{"compound": "SrAu₆Al intermetallic", "space_group": "R3̄m", "method": "DFT-r2SCAN", "nearest-neighbour Au–Al distance [angstrom]": 2.53, "nearest-neighbour Sr–Au distance [angstrom]": 3.30}
{"compound": "Ca₃Cu₂Al₄ intermetallic", "space_group": "C2/m", "method": "DFT-r2SCAN", "nearest-neighbour Cu–Al distance [angstrom]": 2.43, "nearest-neighbour Ca–Cu distance [angstrom]": 3.06, "nearest-neighbour Ca–Al distance [angstrom]": 3.18}
{"compound": "CdO₇P₂Yb", "space_group": "P1̄", "method": "DFT-r2SCAN", "nearest-neighbour P–O distance [angstrom]": 1.51, "nearest-neighbour Cd–O distance [angstrom]": 2.28, "nearest-neighbour Yb–O distance [angstrom]": 2.36}
{"compound": "YAg₄Ga₂ intermetallic", "space_group": "Cmmm", "method": "DFT-r2SCAN", "Ga–Ga nearest-neighbor distance [angstrom]": 2.39, "nearest-neighbour Ag–Ga distance [angstrom]": 2.59, "nearest-neighbour Y–Ga distance [angstrom]": 3.22}